Calculated properties

[r2SCAN] BiSb(BO3)2 in P1: formation energy per atom = -1.95 eV atom⁻¹
[r2SCAN] MgMnNi2Si2 in P21/m: formation energy per atom = -0.46 eV atom⁻¹
[r2SCAN] VBO4 in C2221: formation energy per atom = -2.48 eV atom⁻¹
[r2SCAN+rVV10] TiVO3 in R3c: formation energy per atom = -3.04 eV atom⁻¹
[r2SCAN] Cs2LuAlO4 in I-4: formation energy per atom = -2.80 eV atom⁻¹
[r2SCAN+rVV10] CuMnOF2 in P1: formation energy per atom = -1.90 eV atom⁻¹
[PBEsol] Lu2Co9Pt7 in I4/mmm: formation energy per atom = -0.40 eV atom⁻¹
[r2SCAN] Sc2W3Os in R-3m: formation energy per atom = -0.13 eV atom⁻¹
[r2SCAN+U] CoSbO4 in Cmmm: formation energy per atom = -1.42 eV atom⁻¹
[r2SCAN+rVV10] Ca2CrOsO6 in R-3: formation energy per atom = -2.47 eV atom⁻¹
[r2SCAN+rVV10] KH4F5 in I41/a: formation energy per atom = -2.03 eV atom⁻¹
[r2SCAN+rVV10] NaNb3Se6 in P-62m: formation energy per atom = -1.10 eV atom⁻¹